Calculated properties

ordered Mg0.125Zn0.875O (space group Cm) by r²SCAN → total magnetic moment per atom 0.00 μB/atom
Ti3Mn (space group Immm) by r²SCAN → total magnetic moment per atom 0.00 μB/atom